Computed values

compound	space group	case	functional	remark	classical (Franck-Condon) emission energy for radiative electron capture at charge +1 [eV]	Franck-Condon photoionization energy for electron release from charge 0 [eV]	photon energy of vertical emission on hole capture at charge 0, if radiative [eV]	vertical valence-band-to-defect transition energy, initial charge +1 [eV]
diamond cubic Si	Fd-3m	B on Si's site next to interstitial Mn, net spin 5 μB at charge +1 and 4 μB at charge 0	HISS	such values missed their lab check	0.28	0.46	0.96	1.15